Y6P2SeS3 (C2/m) by r2SCAN meta-GGA -> energy of formation -2.15 eV per atom
YPt3Ge (P4mm) by r2SCAN meta-GGA -> energy of formation -0.98 eV per atom